According to r2SCAN+rVV10, N2H8TcCl6 (#225) has a net magnetic moment μ of 0.00 μB/atom.
According to DFT-r2SCAN, Pd8Mn2Y (#12) has a net magnetic moment μ of 0.00 μB/atom.
According to DFT-r2SCAN, UBeRbS4 (#11) has a net magnetic moment μ of 0.00 μB/atom.
At the DFT-r2SCAN level, GaCrY2C (#123) shows a net magnetic moment μ of 0.00 μB/atom.
At the DFT-r2SCAN level, WTa2Ti (#225) shows a net magnetic moment μ of 0.00 μB/atom.
According to DFT-r2SCAN, EuNiH3 (Pm-3m) has a net magnetic moment μ of 1.39 μB/atom.
At the DFT-r2SCAN level, IrNi2Co2 (#12) shows a net magnetic moment μ of 1.24 μB/atom.
According to r2SCAN+U, Ca2ZrMoO6 (P-1) has a net magnetic moment μ of 0.00 μB/atom.
According to r2SCAN+rVV10, Ag3TcI2Cl6 (C2/m) has a net magnetic moment μ of 0.17 μB/atom.
At the DFT-r2SCAN level, PaMnRbN3 (#11) shows a net magnetic moment μ of 0.00 μB/atom.
According to r2SCAN+U, PdFeCa2O6 (#14) has a net magnetic moment μ of 0.00 μB/atom.
According to DFT-r2SCAN, Fe10LaSi2 (#71) has a net magnetic moment μ of 1.88 μB/atom.
According to DFT-r2SCAN, Ru5CoNb4 (#12) has a net magnetic moment μ of 0.19 μB/atom.
According to DFT-r2SCAN, Ni7Gd3B2 (#194) has a net magnetic moment μ of 0.60 μB/atom. Experiment gives it a saturation moment per atom of 1.74 μB (4.2 K, at 7 T).
At the r2SCAN+U level, Mg14CoCrO16 (Pmmm) shows a net magnetic moment μ of 0.18 μB/atom.
According to r2SCAN+rVV10, Sn2PuLiSe4 (#10) has a net magnetic moment μ of 0.00 μB/atom.
According to DFT-r2SCAN, Pt6CoFe (#123) has a net magnetic moment μ of 0.00 μB/atom.
At the r2SCAN+U level, CoGa2TeO8 (Cmmm) shows a net magnetic moment μ of 0.00 μB/atom.
At the r2SCAN+U level, MoCaF6 (#148) shows a net magnetic moment μ of 0.25 μB/atom.
At the DFT-r2SCAN level, Ca6P2NS (#14) shows a net magnetic moment μ of 0.10 μB/atom.
According to r2SCAN+U+rVV10, C2H9MnNO7P2 (#9) has a net magnetic moment μ of 0.00 μB/atom.
At the DFT-r2SCAN level, IrNiCo2 (#10) shows a net magnetic moment μ of 1.26 μB/atom.
At the DFT-r2SCAN level, SnTi5 (#65) shows a net magnetic moment μ of 0.00 μB/atom.
At the DFT-r2SCAN level, AmGdRa2O6 (#225) shows a net magnetic moment μ of 0.00 μB/atom.